Computed values

r2SCAN+U gives a (110)-oriented surface of FeNa2KO3 (space group Pnma, no. 62) (KFeO-terminated, with Na4O4 beneath, from the bulk band edges) an electron affinity of 0.7 eV.
r²SCAN gives a (110)-oriented surface of GaMg2PN4 (space group Pmn2_1, no. 31) (Ga-terminated, with N beneath, from the bulk band edges) an electron affinity of 1.3 eV.
r²SCAN gives a (010)-oriented surface of ordered Mg0.75Cd0.25O (space group Pmn2_1, no. 31) (MgCdO-terminated, with O beneath, from the bulk band edges) an electron affinity of 3.3 eV.
r²SCAN predicts that a (001)-oriented surface of Ti2K6O7 (space group P2_1/c, no. 14) (O-terminated, with K and TiO beneath, from the bulk band edges) has an electron affinity of 0.9 eV.
HSE06 gives a (010)-oriented surface of Ga2Sr2S5 (space group Pbca, no. 61) (S-terminated, with S and 2 Sr beneath, from the bulk band edges) an electron affinity of 1.9 eV.
HSE06 gives a (103)-oriented surface of Al2CuAgS4 (space group I-42m, no. 121) (terminated by half a plane of Ag, with S beneath, from the bulk band edges) an electron affinity of 3.4 eV.
HSE06 gives a (010)-oriented surface of BaAs2 (space group Pc, no. 7) (terminated by half a plane of Ba, with 2 As, Ba and As beneath, from the bulk band edges) an electron affinity of 2.4 eV.
r²SCAN predicts that a (10-11)-oriented surface of Zn2CaAs2 (space group P-3m1, no. 164) (Zn-terminated, with As beneath, from the bulk band edges) has an electron affinity of 3.0 eV.
HSE06 gives a (100)-oriented surface of NbTbBa2O6 (space group I4/m, no. 87) (O-terminated, with O and Ba2TbNbO2 beneath, from the bulk band edges) (remark: 4f levels left out) an electron affinity of 2.2 eV.
HSE06 gives the (01-1) surface of Mn3Nb(PO4)4 (space group P1) (ending in half a plane of O over Mn, from the bulk band edges) an electron affinity of 3.7 eV.
HSE06 predicts that a (100)-oriented surface of AlAuSe2 (space group P4_2/m, no. 84) (terminated by half a plane of Au, with Se beneath, from the bulk band edges) has an electron affinity of 2.9 eV.
HSE06 gives a (110)-oriented surface of lanthanum(III) molybdate (space group C2/c, no. 15) (O-terminated, with half a plane of O, MoO, half a plane of O and O beneath, from the bulk band edges) an electron affinity of 4.1 eV.
HSE06 gives the (0001) surface of Al2S3 (space group R-3c) (ending in Al over 3 S, from the bulk band edges) an electron affinity of 4.3 eV.
r²SCAN predicts that the (10-12) surface of hexagonal Li2O2 (space group P63/mmc) (ending in O over Li, from the bulk band edges) has an electron affinity of 2.5 eV.
HSE06 predicts that a (010)-oriented surface of ordered Sr0.5Ca1.5Sn (space group Pmc2_1, no. 26) (Ca-terminated, with Sn beneath, from the bulk band edges) has an electron affinity of 2.4 eV.
r²SCAN gives the (10-14) surface of CuCrSe2 (space group R3m) (ending in half a plane of Cu over CrSe, from the bulk band edges) an electron affinity of 4.8 eV.